Simulation summary

When an O atom (bonded to 2 Ga and 1 Zn; 2.66 Å from the defect) at an O vacancy (charge 0; the missing O was bonded to 3 Ga; nearest metals Ga at 1.4 Å, Ga at 1.6 Å, Ga at 3.3 Å, Zn at 3.3 Å and Zn at 3.3 Å) in amorphous In-Ga-Zn-O (In:Ga:Zn = 1:3:2) is calculated with DFT-r2SCAN (remark: not checked against measurements; a learned potential made the glass; with the core hole its sign may differ), the initial-state O 1s binding-energy shift (relative to its element's mean in the defect-free film) is -0.06 eV and the initial-state O 1s binding-energy shift (relative to the same atom without the defect) is -0.11 eV.
When a C atom (in C3H9Si; bonded to 3 H and Si; C-Si 1.89 Å; one of 2 alike) of reacted SiMe3Cl (split into C3H9Si (on Ta) and Cl (on Ta)) on distorted, bare (100) slab of cubic TaN (at a coverage of 0.65/nm²) is calculated with r2SCAN ΔSCF on r2SCAN+rVV10 geometries (remark: its lab check passed, but had no case like this; the thin slab distorts; the surface is metastable, as it has a lower form; the slab is probably too thin, so it may be 0.4 eV off; other products may be lower), the core-level C 1s binding energy (from the Fermi level, calibrated to one measured line) is 284.15 eV.
When Ru on Si's site in Si2ON2 (space group Cmc21) (in the growth that favours it most, with chemical potentials relative to the elements of 0 eV for Ru and -1.69 eV for Si) is calculated with r2SCAN with HSE06 band edges (remark: not converged with the cell's size; an unsure finite-size correction; not checked against measurements), the formation energy with Fermi level at valence band top (charge -3) is 19.36 eV and the formation energy with Fermi level at valence band top (charge -4) is 25.72 eV.
When Ge-doped t-Hf0.5Zr0.5O2 (P42/nmc, 6.25% Ge on cation sites) (epitaxially strained to the (001) plane of the polar phase at +2% biaxial strain, in its own lowest-energy orientation, single Hf15Zr15Ge2O64 SQS) is calculated with DFT-r2SCAN (remark: not checked against measurements; the tetragonal cell is distorted, and is tetragonal only on average), the calculated band gap (counting any defect levels) is 4.65 eV.
When the gas-phase dissociative ionization e⁻ + Hmmp → CH3OCH2C(CH3)2 + OH⁺ + 2 e⁻ (parent molecule: 1-methoxy-2-methyl-2-propanol) is calculated with r2SCAN-D4//ωB97X-D3(BJ), the thermochemical threshold energy at 0 K is 16.80 eV.
We ran rev-vdW-DF2//r2SCAN+rVV10 on the etch step (*O)HfF3 + HF(g) + H2O(g) → *OH + HfF4(g) + H2O(g) (HF breaking the last Hf-O back bond, with H2O as the proton's relay; once the site has reacted with 2 HF; Hf in place of the reacting Si atom; the site also has a dative bond to *OH) on low-cristobalite SiO2(101) carrying 4.9 single silanol (≡Si–OH) sites per nm² (periodic slab with a lateral area of 1.63 nm²) (remark: not checked against measurements; the reference surface relaxed to a lower form) and found that its reaction energy (from the separated reactants to the separated products) is 0.68 eV, its reaction energy (from the separated reactants to the separated products, at the best site found) is 0.57 eV, its reaction energy (from the separated reactants to the adsorbed products, before desorption) is -1.26 eV and its desorption energy of both gaseous products is 1.94 eV.
We ran DFT-r2SCAN on interstitial gold in ferroelectric orthorhombic HfO2 (at the global minimum of its migration energy profile) (remark: a rival form or path lies close; not checked against measurements) and found that its lowest principal value of the elastic dipole (positive if it expands the crystal) (charge +3, Fermi level at the valence band top) is 23.9 eV, its middle principal value of the elastic dipole (positive if it expands the crystal) (charge +3, Fermi level at the valence band top) is 27.0 eV and its highest principal value of the elastic dipole (positive if it expands the crystal) (charge +3, Fermi level at the valence band top) is 48.7 eV.
We ran r2SCAN+rVV10//rev-vdW-DF2 on the reaction SiBrCl3* → SiBrCl2* + Cl* on Si-terminated C49-TiSi2(021) (axes a < c < b) (remark: not checked against measurements) and found that its reaction energy (each species adsorbed separately) is -1.32 eV.
We ran r2SCAN+rVV10 on CoCp(CO)2 adsorbed on TiN(111), with a full layer of O in the places of the next N, and H on one O in three (non-dissociative adsorption, θ = 1.08 nm⁻²) (remark: not checked against measurements; an idealized termination) and found that its adsorption energy (negative if bound) is -0.98 eV.
When the gas-phase dissociation Nb(NEt2)⁻ → Nb⁻ + NEt2 is calculated with ωB97M-V//ωB97X-D3(BJ) (remark: not checked against measurements; an atom's spin-orbit lowering may be too small), the dissociation energy at 0 K is 3.19 eV.
When PtAl (space group P213) is calculated with DFT-r2SCAN (remark: not checked against measurements), the Schottky defect formation energy per formula unit (defects far apart) is 3.20 eV, the antisite pair formation energy (defects far apart) is 3.98 eV, the Pt Frenkel pair formation energy (defects far apart) is 5.69 eV and the Al Frenkel pair formation energy (defects far apart) is 6.88 eV.
We ran LAK on r2SCAN geometries on 3C-SiC (F-43m) with Bi on 3.7% of the C sites (1.8×10²¹ cm⁻³) (periodic array of neutral dopants, at the undoped r2SCAN lattice, no spin-orbit coupling) (remark: not checked against measurements) and found that its spectral weight kept by the unfolded band (at the Fermi surface) is 67 %, its share of the band on Bi (at the Fermi surface) is 5.3 % and its share of the band on the replaced atom before doping (at the Fermi surface) is 1.1 %.